First-principles data

Q: What does ωB97M-V//ωB97X-D3(BJ) give for gaseous ZrCl2(NEt2)⁻ (anion of: dichloro(diethylamido)zirconium)?
A: The 2S+1 (ground state) is 1.